Computed values

Q: What does B3LYP-D4/C-PCM give for aqueous Zn(OH)(H2O)2-OZn(OH)(H2O)2 (before any attack on the bond shown by the dash)?
A: The Zn-O distance (bond to the leaving group) is 2.000 Å.